- BaIn2Ga2 (100) surface (I4/mmm, #139), 4.7 Å film: r²SCAN calculated bandgap energy 0.00 eV
- Pd2AuSn4 (C2/m), (110) surface, 11.2 Å film: GGA-PBEsol calculated bandgap energy 0.00 eV
- Ti2PtPdGa2 (P-6m2), Hg substituting for Ga (next to 3 Pd, 2 Pt and 6 Ti), 6.25% Hg: GGA-PBEsol near-Fermi-level density of states (DOS, window half-width ≈ 0.4 eV) 0.655 states/eV per atom
- Ag3Zn3Al2 (010) surface (C2/m, #12), 11.4 Å film: GGA-PBEsol surface energy γ 0.87 J m-2
- Nb3N2 (R-3c), (10-11) surface, 6.5 Å film: GGA-PBEsol E_vac − EF 3.38 eV
- MgScCu2 (Fm-3m, #225), substitutional tin on the magnesium site (Sn_Mg), 1 in 8: GGA-PBEsol near-Fermi-level density of states (DOS, window half-width ≈ 0.4 eV) 0.573 states/eV per atom
- ordered WSe0.5Te1.5 (P2/m, #10), atomically thin sheet, 2 layers: r²SCAN orientationally averaged effective hole mass (harmonic average) 2.101 m_0
- Mg2AgInS4 (Fmm2, #42): GW (G0W0 from r²SCAN) lowest photon energy hν with α ≥ 10 μm⁻¹ 4.167 eV, reflectivity at 589 nm 14.35 %, index of refraction at 589 nm 2.219, optical extinction coefficient at a wavelength of 589 nm 0.000, index of refraction at 193 nm 2.360, optical extinction coefficient at a wavelength of 193 nm 1.099
- Pt2Te3 (R-3c), neutral Te interstitial, 30-atom cell: r²SCAN near-Fermi-level density of states (DOS, window half-width ≈ 0.4 eV) 0.497 states/eV per atom
- magnesium pyrosulfate (P-1, #2), substitutional vanadium on the sulfur site (4-fold site), 1 in 8: r²SCAN+rVV10 ΔE_sub -1.13 eV
- CaY2ZrAs4 (P2/m, #10), substitutional silicon on the arsenic site (Si_As) (next to 1 Ca, 3 Y and 2 Zr), 1 in 16: SOGGA (remark: doubtful: it includes the strain energy of another functional's geometry) ΔE_sub 1.87 eV
- Au3InAl (010) surface (P21/m, #11), 8.5 Å film: r²SCAN E_vac − EF 4.50 eV